Computed values

Si(111), with one H on each top Si atom, then modified (added HCl: 2.6 per nm²), recoil ejection of SiCl3 from the surface, kick along the outward normal to the group SiCl3 as a whole, which has 1 Si-Si bond to the surface and whose Si lies 0.82 Å below the highest atom, 1.15 nm² cell at 0 K
functional: DFT-r2SCAN
remark: this method missed its lab check on differences between elements' cohesive energies
unrelaxed removal energy of neutral SiCl₃ (all atoms fixed): 2.84 eV